Simulation summary

compound & symmetry & method & result \\
\hline
NaEuIrH6 & F-43m & r²SCAN & sizes of spin moments (with spin-orbit coupling, Eu) 6.72 μB; net spin moment (with spin-orbit coupling) 6.98 μB per formula unit \\
Ba3Np2PuO9 & C2/m & r²SCAN & sizes of spin moments (with spin-orbit coupling, Np) 2.39 μB; sizes of spin moments (with spin-orbit coupling, Pu) 3.38 μB \\
Tl4La3NpS8 & R-3m & r2SCAN+rVV10 & sizes of spin moments (with spin-orbit coupling, Np) 3.47 μB \\
RhPtCu$_{3}$ & C2/m & r²SCAN & sizes of spin moments (with spin-orbit coupling, Rh) 0.16 μB; net spin moment (with spin-orbit coupling) 0.19 μB per formula unit \\
NaYPuCl$_{6}$ & P$\bar{3}$1c & r2SCAN+U & sizes of spin moments (with spin-orbit coupling, Pu) 5.36 μB; net spin moment (with spin-orbit coupling) 5.86 μB per formula unit \\
Hf$_{3}$Zr$_{3}$CoAl$_{2}$ & P$\bar{6}$2m & r²SCAN & sizes of spin moments (with spin-orbit coupling, Co) 0.12 μB; net spin moment (with spin-orbit coupling) 0.57 μB per formula unit \\
Cs$_{2}$RbPuF$_{6}$ & Fm$\bar{3}$m & r2SCAN+U & sizes of spin moments (with spin-orbit coupling, Pu) 4.20 μB; net spin moment (with spin-orbit coupling) 4.86 μB per formula unit \\
TiNb$_{2}$Sn & P4$_{2}$/mmc & r²SCAN & sizes of spin moments (with spin-orbit coupling, Ti) 0.69 μB; net spin moment (with spin-orbit coupling) 1.18 μB per formula unit \\
Sr$_{2}$ZnPtO$_{6}$ & I4/m & r²SCAN & sizes of spin moments (with spin-orbit coupling, Pt) 0.45 μB; sizes of spin moments (with spin-orbit coupling, O) 0.14 μB; net spin moment (with spin-orbit coupling) 1.51 μB per formula unit \\
UReB$_{4}$ & Pbam & r²SCAN & sizes of spin moments (with spin-orbit coupling, U) 1.05 μB \\
NiAuF$_{5}$ & C2/c & r2SCAN+U & sizes of spin moments (with spin-orbit coupling, Ni) 1.73 μB \\
RhPt$_{9}$Sn$_{2}$ & P4/mmm & r²SCAN & sizes of spin moments (with spin-orbit coupling, Rh) 1.30 μB; net spin moment (with spin-orbit coupling) 3.14 μB per formula unit \\
MnPt$_{15}$In$_{4}$ & P4/mmm & r²SCAN & sizes of spin moments (with spin-orbit coupling, Mn) 4.06 μB; net spin moment (with spin-orbit coupling) 4.38 μB per formula unit \\
HgNi$_{2}$F$_{6}$ & P$\bar{3}$1m & r2SCAN+U & sizes of spin moments (with spin-orbit coupling, Ni) 1.74 μB \\
ReCeRa2O6 & Fm-3m & r2SCAN+U & sizes of spin moments (with spin-orbit coupling, Ce) 0.16 μB; sizes of spin moments (with spin-orbit coupling, Re) 1.20 μB \\
NaAm$_{3}$TaO$_{6}$ & R$\bar{3}$c & r²SCAN & sizes of spin moments (with spin-orbit coupling, Am) 5.82 μB \\
RbMnPuS$_{3}$ & Cmcm & r2SCAN+rVV10 & sizes of spin moments (with spin-orbit coupling, Mn) 4.02 μB; sizes of spin moments (with spin-orbit coupling, Pu) 4.43 μB; net spin moment (with spin-orbit coupling) 0.14 μB per formula unit \\
Ca$_{2}$UPuP$_{4}$ & P2/m & r²SCAN & sizes of spin moments (with spin-orbit coupling, U) 1.52 μB; sizes of spin moments (with spin-orbit coupling, Pu) 4.26 μB; net spin moment (with spin-orbit coupling) 5.74 μB per formula unit \\
Rb$_{2}$CePaSe$_{4}$ & P2/m & r2SCAN+rVV10 & sizes of spin moments (with spin-orbit coupling, Ce) 1.11 μB; sizes of spin moments (with spin-orbit coupling, Pa) 1.26 μB; net spin moment (with spin-orbit coupling) 2.89 μB per formula unit \\
Sr$_{2}$MnSnCl$_{8}$ & P2/m & r2SCAN+U+rVV10 & sizes of spin moments (with spin-orbit coupling, Mn) 4.52 μB \\
TaFeRuGe & F$\bar{4}$3m & r²SCAN & sizes of spin moments (with spin-orbit coupling, Fe) 1.98 μB \\
NaPb2MnF11 & C2/m & r2SCAN+U & sizes of spin moments (with spin-orbit coupling, Mn) 4.15 μB \\
RbTlInCl$_{6}$ & P312 & r2SCAN+rVV10 & sizes of spin moments (with spin-orbit coupling, Tl) 0.29 μB \\
TiMnIrGa & I$\bar{4}$m2 & r²SCAN & sizes of spin moments (with spin-orbit coupling, Mn) 3.70 μB \\
Ti$_{2}$IrGa & Cmmm & r²SCAN & sizes of spin moments (with spin-orbit coupling, Ti) 0.32 μB \\
CeVSb3 & Pbcm & r2SCAN+rVV10 & sizes of spin moments (with spin-orbit coupling, Ce) 0.90 μB; sizes of spin moments (with spin-orbit coupling, V) 2.01 μB; net spin moment (with spin-orbit coupling) 0.43 μB per formula unit \\
K$_{3}$HgF$_{7}$ & Cm & r²SCAN & sizes of spin moments (with spin-orbit coupling, Hg) 0.50 μB; net spin moment (with spin-orbit coupling) 1.97 μB per formula unit \\
RbCuUSe4 & P21/m & r2SCAN+rVV10 & sizes of spin moments (with spin-orbit coupling, U) 1.40 μB; net spin moment (with spin-orbit coupling) 1.13 μB per formula unit \\
Na$_{3}$PbF$_{6}$ & R3 & r²SCAN & sizes of spin moments (with spin-orbit coupling, Pb) 0.17 μB \\
CoPt2Sn4 & R-3m & r²SCAN & sizes of spin moments (with spin-orbit coupling, Co) 1.54 μB \\
TaMnRuAl & F$\bar{4}$3m & r²SCAN & sizes of spin moments (with spin-orbit coupling, Mn) 1.52 μB \\
Ba2NiUS5 & Cmc21 & r2SCAN+rVV10 & sizes of spin moments (with spin-orbit coupling, Ni) 1.24 μB; sizes of spin moments (with spin-orbit coupling, U) 1.53 μB \\